Calculated properties

formula	method	remark	thermal conductivity (Allen-Feldman, 100 K) [W/(m·K)]	thermal conductivity (Allen-Feldman, 150 K) [W/(m·K)]	thermal conductivity (Allen-Feldman, 200 K) [W/(m·K)]	thermal conductivity (Allen-Feldman, 250 K) [W/(m·K)]	thermal conductivity (Allen-Feldman, 400 K) [W/(m·K)]	thermal conductivity (Allen-Feldman, 500 K) [W/(m·K)]
glassy Ti0.35Te0.65Ox	r2SCAN+rVV10	a learned potential made the glass; this method failed its lab check; its conductivities tend to be low	0.343	0.459	0.542	0.603	0.703	0.735
glassy Si0.6Al0.27B0.13O1.8	r2SCAN+rVV10	a learned potential made the glass; this method failed its lab check; its conductivities tend to be low	0.438	0.613	0.736	0.825	0.985	1.04
glassy Hf0.85La0.15Ox	r2SCAN+rVV10	a learned potential made the glass; this method failed its lab check; its conductivities tend to be low	0.419	0.571	0.685	0.768	0.900	0.940
glassy Zr0.48La0.26Si0.14Ti0.12O1.87	r2SCAN+rVV10	a learned potential made the glass; this method failed its lab check; its conductivities tend to be low	0.419	0.579	0.694	0.774	0.901	0.940